DFT results

We ran transition-state theory on HSE06-D3(BJ)//r2SCAN+rVV10 on the reaction O-ZnEt* + H2O → O-Zn(OH)* + C2H6 (co-reactant's ligand exchange; following O-H* + ZnEt2 → O-ZnEt* + C2H6; the grafted Zn is bonded to one O and two OH of the surface) on hydroxylated α-Al2O3(0001), with 15.3 bridging OH per nm² (1.37 nm² cell) (remark: r2SCAN+rVV10 missed its lab check on barriers; the reference surface relaxed to a lower form) and found that its log10 of the rate constant (s⁻¹) for reaction from the adsorbed state at 300 °C is 1.4 and its log10 of the rate constant (s⁻¹) for reaction from the adsorbed state at 400 °C is 3.1. When the reaction SnH4(g) → SnH3* + H* (dissociative adsorption) at neighbouring atoms of two dimers in one row (bare Ge and bare Ge) on clean (001) surface of silicon with 2×1 periodicity (slab model with a 2.36 nm² lateral cell) is calculated with transition-state theory on r2SCAN+rVV10 (remark: this method missed its lab check on barriers; a barrierless path may exist; a state with two lone dangling bonds may have a lower, spin-polarized form), the log10 of the rate constant in s⁻¹ from the adsorbed state at 1000 °C is 10.6. We ran transition-state theory on ωB97M-V//r2SCAN+rVV10 on the ligand transfer Cl* + SiI(CH3)3 → I* + SiCl(CH3)3, which hands I to a top Mg atom (originally bonded to 5 Cl) on (101̄4)-oriented MgCl₂ surface (periodic surface cell, 1.56 nm² in area) (remark: r2SCAN+rVV10 missed its lab check on barriers) and found that its log10 of the rate constant (s⁻¹) from the adsorbed state at 150 °C is -1.6, its log10 of the rate constant (s⁻¹) from the adsorbed state at 250 °C is 1.1 and its log10 of the rate constant (s⁻¹) from the adsorbed state at 350 °C is 2.9. When the ligand transfer O* + SiF4 → O-SiF3* + F*, which hands F to a top In atom (originally bonded to 5 O) on adsorbate-free In₂O₃(111) (bixbyite) (periodic surface cell, 1.78 nm² in area) is calculated with transition-state theory on HSE06-D3(BJ)//r2SCAN+rVV10 (remark: not checked against measurements; a higher saddle may lie on the way; the ligand ends on another atom; the saddle covers only a later part of the step), the log10 of the rate constant (s⁻¹) from the adsorbed state at 150 °C is 6.6, the log10 of the rate constant (s⁻¹) from the adsorbed state at 250 °C is 7.9 and the log10 of the rate constant (s⁻¹) from the adsorbed state at 350 °C is 8.8. When the etch step (*N)2(*NH)Si(SH) + HF(g) → (*N)2(*NH)SiF + H2S(g) (HF replacing SH) on (0001) face of beta-Si₃N₄ carrying 6.0 NH₂ and 6.0 NH groups per square nanometer (simulation box with 1.50 nm² in-plane area) is calculated with transition-state theory on RPBE//r2SCAN+rVV10 (remark: r2SCAN+rVV10 missed its lab check on barriers), the log10 of the rate constant in s⁻¹ for reaction from the adsorbed state at 25 °C is -23.5, the log10 of the rate constant in s⁻¹ for reaction from the adsorbed state at 250 °C is -8.0 and the log10 of the rate constant in s⁻¹ for reaction from the adsorbed state at 600 °C is 0.3. We ran transition-state theory on RPBE//r2SCAN+rVV10 on the reaction O-SiH3* + iPrOH → O-SiH2(OiPr)* + H2 (co-reactant's ligand exchange; following O-H* + SiH3(NiPr2) → O-SiH3* + HNiPr2; the grafted Si is bonded to one O of the surface) on α-cristobalite SiO2(101) with 4.9 single silanols per nm² (1.63 nm² cell) (remark: r2SCAN+rVV10 missed its lab check on barriers; a higher saddle may lie on the way) and found that its log10 of the rate constant (s⁻¹) for reaction from the adsorbed state at 300 °C is -2.1 and its log10 of the rate constant (s⁻¹) for reaction from the adsorbed state at 400 °C is -0.2. We ran transition-state theory on r2SCAN+rVV10 on the ligand transfer F* + AlCl(CH3)2 → Cl* + AlF(CH3)2, which hands Cl to a top Zr atom (originally bonded to 6 F) on β-ZrF₄ (1̄11) surface (periodic surface cell, 1.80 nm² in area) (remark: this method missed its lab check on barriers; a barrierless path may exist; a higher saddle may lie on the way; a lower path may exist; the products lie above the transition state) and found that its log10 of the rate constant (s⁻¹) from the adsorbed state at 150 °C is 4.9, its log10 of the rate constant (s⁻¹) from the adsorbed state at 250 °C is 6.5 and its log10 of the rate constant (s⁻¹) from the adsorbed state at 350 °C is 7.6. We ran transition-state theory on rev-vdW-DF2//r2SCAN+rVV10 on the reaction O-H* + Sn(dmamp)2 → O-Sn(dmamp)* + Hdmamp (first ligand exchange; dmamp = 1-dimethylamino-2-methyl-2-propoxo) on hydroxylated rutile SnO₂(110) with 4.7 on-top OH and 4.7 bridging OH per square nanometre (slab model with a 1.29 nm² lateral cell) (remark: r2SCAN+rVV10 missed its lab check on barriers; a lower path may exist; crowded by its periodic images; sensitive to the slab's thickness) and found that its log10 of the rate constant in s⁻¹ from the adsorbed state at 100 °C is 7.1, its log10 of the rate constant in s⁻¹ from the adsorbed state at 200 °C is 8.4, its log10 of the rate constant in s⁻¹ from the adsorbed state at 300 °C is 9.2 and its log10 of the rate constant in s⁻¹ from the adsorbed state at 400 °C is 9.8. When the etch step *Ga + *AsH + HF(g) + H2O(g) → *Ga-F + *AsH-H + H2O(g) (HF splitting its H-F bond over Ga and AsH, with H2O as the proton's relay) on GaAs(100)-(2×2) surface whose top layer is As dimers, each with one H (periodic surface cell, 1.28 nm² in area) is calculated with transition-state theory on RPBE//r2SCAN+rVV10 (remark: not checked against measurements), the log10 of the rate constant (s⁻¹) from the adsorbed state at 25 °C is -5.9 and the log10 of the rate constant (s⁻¹) from the adsorbed state at 250 °C is 1.4. We ran transition-state theory on r2SCAN+rVV10 on the reaction Si-H* + NiCp2 → Si-Ni(C5H5)* + CpH (ligand exchange on a hydrogen-ended surface) on 2×1-reconstructed Si(100) with each dimer atom terminated by one H (slab model with a 1.18 nm² lateral cell) (remark: not checked against measurements; a spin crossing wasn't calculated; its electronic state is in doubt) and found that its log10 of the rate constant in s⁻¹ from the adsorbed state at 100 °C is 2.0, its log10 of the rate constant in s⁻¹ from the adsorbed state at 200 °C is 4.2, its log10 of the rate constant in s⁻¹ from the adsorbed state at 300 °C is 5.6 and its log10 of the rate constant in s⁻¹ from the adsorbed state at 400 °C is 6.6. When the reaction Ge2H6(g) → GeH3* + GeH3* (dissociative adsorption) at the two atoms of one dimer (bare Si and bare Si) on H-precovered Si₀.₇₅Ge₀.₂₅(001)-(2×1), reaction site excepted (slab model with a 2.41 nm² lateral cell) is calculated with transition-state theory on r2SCAN+rVV10 (remark: this method missed its lab check on barriers; a lower path may exist; a structure isn't fully relaxed; one random arrangement of the alloy), the log10 of the rate constant in s⁻¹ from the adsorbed state at 800 °C is 9.5 and the log10 of the rate constant in s⁻¹ from the adsorbed state at 1000 °C is 10.1. We ran transition-state theory on RPBE//r2SCAN+rVV10 on the etch step (*NH)2(*O)Si(OH) + HCl(g) → (*NH)2SiCl(OH) + *OH (HCl breaking the Si-O back bond) on amorphous Si₂N₂O with 1.7 × 10¹⁴ NH₂/cm², 3.4 × 10¹⁴ OH/cm² and 3.4 × 10¹⁴ NH/cm² (Si site, starting coordination 2 O (1.62, 1.66 Å) + 2 N (1.70, 1.73 Å), rupture of the 1.66 Å bond, lateral cell area 1.18 nm²) (remark: r2SCAN+rVV10 missed its lab check on barriers; a higher saddle may lie on the way; a proton is already shared or passed in the adsorbed state; its edge-sharing tetrahedra may be unusually reactive; one patch of a glass that a learned potential made; one site of one small amorphous model; the saddle covers only a later part of the step; the surface is metastable, as it has a lower form) and found that its log10 of the rate constant in s⁻¹ for reaction from the adsorbed state at 25 °C is -19.0, its log10 of the rate constant in s⁻¹ for reaction from the adsorbed state at 250 °C is -5.2 and its log10 of the rate constant in s⁻¹ for reaction from the adsorbed state at 600 °C is 2.2. We ran transition-state theory on r2SCAN+rVV10 on the reaction AsH2* + H* → AsH* + H2(g) (elimination from an adsorbed fragment; the group's H leaves with the other site's H) at two bonded surface atoms (Ga-AsH2 and P-H) on otherwise clean GaP(110) (simulation box cross-sectional area: 1.25 nm2) (remark: not checked against measurements; a lower path may exist) and found that its log10 of the barrier-crossing rate constant (k in s⁻¹) at 400 °C is -0.9, its log10 of the barrier-crossing rate constant (k in s⁻¹) at 550 °C is 1.6 and its log10 of the barrier-crossing rate constant (k in s⁻¹) at 700 °C is 3.2. When the reaction CH3* + H* → CH4(g) (recombinative desorption) at two bonded surface atoms (Al-CH3 and As-H) on otherwise clean AlAs(110) (1.36 nm² cell) is calculated with transition-state theory on HSE06-D3(BJ)//r2SCAN+rVV10 (remark: r2SCAN+rVV10 missed its lab check on barriers; a higher saddle may lie on the way), the log10 of the barrier-crossing rate constant (k in s⁻¹) at 400 °C is 2.3, the log10 of the barrier-crossing rate constant (k in s⁻¹) at 550 °C is 4.2 and the log10 of the barrier-crossing rate constant (k in s⁻¹) at 700 °C is 5.5. We ran transition-state theory on rev-vdW-DF2//r2SCAN+rVV10 on the reaction H* + H* → H2(g) (recombinative desorption) at two bonded surface atoms (Al-H and As-H) on otherwise clean GaAs(110) surface (slab model with a 1.35 nm² lateral cell) (remark: r2SCAN+rVV10 missed its lab check on barriers; a higher saddle may lie on the way) and found that its log10(k/s⁻¹) at 400 °C is 4.9, its log10(k/s⁻¹) at 550 °C is 6.4 and its log10(k/s⁻¹) at 700 °C is 7.4. We ran transition-state theory on rev-vdW-DF2//r2SCAN+rVV10 on the ligand transfer F* + SiCl2(CH3)2 → Cl* + SiFCl(CH3)2, which hands Cl to the added Zn atom (originally bonded to 5 F) on ZnF2(110) with one added ZnF2 unit (1.65 nm² cell) (remark: r2SCAN+rVV10 missed its lab check on barriers; the products lie above the transition state) and found that its log10 of the rate constant (s⁻¹) from the adsorbed state at 150 °C is 8.7, its log10 of the rate constant (s⁻¹) from the adsorbed state at 250 °C is 9.2 and its log10 of the rate constant (s⁻¹) from the adsorbed state at 350 °C is 9.6. When the reaction CH3* + H* → CH4(g) (recombinative desorption) at an adatom and the nearest rest atom (Ge-CH3 and Ge-H) on otherwise adsorbate-free Ge(111)-2×2 with adatoms (slab model with a 1.66 nm² lateral cell) is calculated with transition-state theory on HSE06-D3(BJ)//r2SCAN+rVV10 (remark: r2SCAN+rVV10 missed its lab check on barriers), the log10(k/s⁻¹) at 300 °C is -7.6, the log10(k/s⁻¹) at 400 °C is -4.5 and the log10(k/s⁻¹) at 500 °C is -2.2. We ran transition-state theory on r2SCAN+rVV10 on the reaction Al(CH3)2* → AlCH3* + CH3* (decomposition of an adsorbed fragment; the group's CH3 moves to a surface Al atom that is three or more bonds from its site, and its Al atom bonds to a surface N atom that is two bonds from its site) at two bonded surface atoms (Al-H and N-Al(CH3)2) on otherwise clean AlN(101̄0) (simulation box cross-sectional area: 1.23 nm2) (remark: this method missed its lab check on barriers) and found that its log10 of the barrier-crossing rate constant (k in s⁻¹) at 1100 °C is 11.8, its log10 of the barrier-crossing rate constant (k in s⁻¹) at 1350 °C is 11.9 and its log10 of the barrier-crossing rate constant (k in s⁻¹) at 1600 °C is 12.0. We ran transition-state theory on HSE06-D3(BJ)//r2SCAN+rVV10 on the ligand transfer Cl* + Hacac → acac* + HCl, which hands acac to the added Co atom (originally bonded to 4 Cl) on (101̄4) surface of CoCl₂ with one extra CoCl₂ unit (periodic surface cell, 1.49 nm² in area) (remark: r2SCAN+rVV10 missed its lab check on barriers; a higher saddle may lie on the way) and found that its log10 of the rate constant (s⁻¹) from the adsorbed state at 150 °C is 4.8, its log10 of the rate constant (s⁻¹) from the adsorbed state at 250 °C is 6.2 and its log10 of the rate constant (s⁻¹) from the adsorbed state at 350 °C is 7.2. We ran transition-state theory on RPBE//r2SCAN+rVV10 on the etch step *RuF3 + *F → RuF4(g) (the Ru is an adatom, and takes F from the terrace) on Ru(101̄0) with 1.1×10¹⁴ cm⁻² F adsorbed on the terrace (periodic surface cell, 0.92 nm² in area) (remark: not checked against measurements; a higher saddle may lie on the way; its electronic state is in doubt; r2SCAN+rVV10's magnetism here may be an artefact; the initial surface has a lower form; the products lie above the transition state) and found that its log10(k/s⁻¹) for barrier crossing at 25 °C is 10.5, its log10(k/s⁻¹) for barrier crossing at 250 °C is 11.4 and its log10(k/s⁻¹) for barrier crossing at 600 °C is 11.9. When the reaction O-H* + (O)2Zr(NMe2)2* → (O)3Zr(NMe2)* + HNMe2 (later ligand exchange; following O-H* + Zr(NMe2)4 → O-Zr(NMe2)3* + HNMe2 and then O-H* + O-Zr(NMe2)3* → (O)2Zr(NMe2)2* + HNMe2; the grafted Zr is bonded to three O of the surface) on monoclinic HfO₂(001) bearing 7.6 bridging OH per nm² (hydroxylated) (simulation box cross-sectional area: 1.06 nm2) is calculated with transition-state theory on rev-vdW-DF2//r2SCAN+rVV10 (remark: r2SCAN+rVV10 missed its lab check on barriers; may be largely strain), the log10 of the barrier-crossing rate constant (k in s⁻¹) at 100 °C is 6.4, the log10 of the barrier-crossing rate constant (k in s⁻¹) at 200 °C is 7.9, the log10 of the barrier-crossing rate constant (k in s⁻¹) at 300 °C is 8.9 and the log10 of the barrier-crossing rate constant (k in s⁻¹) at 400 °C is 9.7. When the reaction Bi (adatom) + P (top layer) → Bi (top layer) + P (adatom) (an adatom's exchange into the top layer) on clean (110) surface of InP (slab model with a 1.47 nm² lateral cell) is calculated with transition-state theory on r2SCAN+rVV10 (remark: not checked against measurements), the log10(k/s⁻¹) at 400 °C is 4.1, the log10(k/s⁻¹) at 550 °C is 5.7 and the log10(k/s⁻¹) at 700 °C is 6.8. When the reaction Al(CH3)3(g) → Al(CH3)2* + CH3* (dissociative adsorption; Al(CH3)2 goes to the Sb atom and CH3 to the Al atom) at two bonded surface atoms (bare Al and bare Sb) on clean (110) surface of AlSb (slab model with a 1.61 nm² lateral cell) is calculated with transition-state theory on r2SCAN+rVV10 (remark: this method missed its lab check on barriers), the log10 of the rate constant in s⁻¹ from the adsorbed state at 400 °C is 12.1. When the reaction Si2Cl6 → SiCl3* + SiCl3* (dissociative adsorption; SiCl3 = trichlorosilyl) on bare (101) surface of anatase TiO₂ (simulation box cross-sectional area: 1.16 nm2) is calculated with transition-state theory on rev-vdW-DF2//r2SCAN+rVV10 (remark: r2SCAN+rVV10 missed its lab check on barriers), the log10 of the rate constant (s⁻¹) for reaction from the adsorbed state at 300 °C is 2.7 and the log10 of the rate constant (s⁻¹) for reaction from the adsorbed state at 400 °C is 4.3. When the reaction Et* + H* → C2H6 (ligand's removal by adsorbed hydrogen; following C2H6 → Et* + H*) on bare Cu(111) (0.88 nm² cell) is calculated with transition-state theory on RPBE//r2SCAN+rVV10 (remark: not checked against measurements), the log10(k/s⁻¹) at 100 °C is 7.1, the log10(k/s⁻¹) at 200 °C is 8.4, the log10(k/s⁻¹) at 300 °C is 9.2 and the log10(k/s⁻¹) at 400 °C is 9.8. We ran transition-state theory on RPBE//r2SCAN+rVV10 on the reaction WCl5 → WCl4* + Cl* (dissociative adsorption) on Al(111) surface, no adsorbates or surface termination groups (slab model with a 1.10 nm² lateral cell) (remark: r2SCAN+rVV10 missed its lab check on barriers) and found that its log10 of the rate constant in s⁻¹ from the adsorbed state at 100 °C is 11.8 and its log10 of the rate constant in s⁻¹ from the adsorbed state at 200 °C is 12.1. When the reaction Zn(C2H5)2(g) → ZnC2H5* + C2H5* (dissociative adsorption; ZnC2H5 goes to the Sb atom and C2H5 to the Ga atom) at two bonded surface atoms (bare Ga and bare Sb) on clean (110) surface of GaSb (slab model with a 1.58 nm² lateral cell) is calculated with transition-state theory on rev-vdW-DF2//r2SCAN+rVV10 (remark: r2SCAN+rVV10 missed its lab check on barriers), the log10 of the rate constant in s⁻¹ from the adsorbed state at 400 °C is 10.4, the log10 of the rate constant in s⁻¹ from the adsorbed state at 550 °C is 10.7 and the log10 of the rate constant in s⁻¹ from the adsorbed state at 700 °C is 10.9. When the reaction MeOH → OMe* + H* (dissociative adsorption) on clean (101̄0) facet of wurtzite-phase ZnO (slab model with a 1.34 nm² lateral cell) is calculated with transition-state theory on r2SCAN+rVV10 (remark: this method missed its lab check on barriers), the log10 of the rate constant in s⁻¹ from the adsorbed state at 100 °C is 6.1, the log10 of the rate constant in s⁻¹ from the adsorbed state at 200 °C is 7.6, the log10 of the rate constant in s⁻¹ from the adsorbed state at 300 °C is 8.6 and the log10 of the rate constant in s⁻¹ from the adsorbed state at 400 °C is 9.3.